With DFT (PBEsol), we obtain for KHBr2 [R-3m] a bulk modulus of 10 GPa.
With HSE06 hybrid DFT, we obtain for Ru2Sn3Pb [Fmm2, #42] an elastic Debye temperature of 304.9 K.
With r2SCAN meta-GGA, we obtain for HgLi2AcBi2 [P-3m1, #164] a volume of 27.3 Å³/atom.
With DFT (PBEsol), we obtain for Rb2GeH5F [I4mm, #107] (lattice parameters set to Rb2SiH5F values) a shear modulus (Hill average) of 9.58 GPa, a Young's modulus (Hill average) of 24.83 GPa, an elastic constant C11 of 37.97 GPa, an elastic constant C12 of 14.17 GPa and an elastic constant C13 of 13.41 GPa.
Calculations on Heusler ZrRu2Sn with PET-OMat-S (machine-learned potential) yield a volume of 16.9 Å³/atom.
With r2SCAN-L, we obtain for CuGe2P3 [Imm2, #44] a volume of 19.3 Å³/atom.
Calculations on Pt4NiCd [P4/mmm, #123] with DFT (PBEsol) yield a volume of 14.8 Å³/atom.
With DFT-LDA, we obtain for cubic gallium nitride (+1.6% [110] uniaxial strain, lateral dimensions fixed) a mean electron effective mass of 0.15 m_e. Experiment gives unstrained GaN (zincblende, F-43m) an electron mass of 0.15 m_e (band edge).
With r2SCAN meta-GGA, we obtain for Ag4Mg5Al [P4/mmm, #123] a calculated band gap of 0.00 eV.
Calculations on WMn2Ge [P4/mmm, #123] ((001) in-plane biaxial strain of +0.75%) with HSE06 hybrid DFT yield a calculated band gap of 0.00 eV.
Calculations on Cs5AuO2S [P4/mmm, #123] with HSE06 hybrid DFT yield a reflectance at 589 nm of 9.503 %, a refractive index at 589 nm of 1.891, an extinction coefficient at 589 nm of 0.000, a refractive index at 193 nm of 1.591 and an extinction coefficient at 193 nm of 0.525.
Calculations on PbPtO4 [I41md, #109] (lattice parameters set to SnPtO4 values) with DFT-LDA yield a calculated smallest direct gap of 0.622 eV.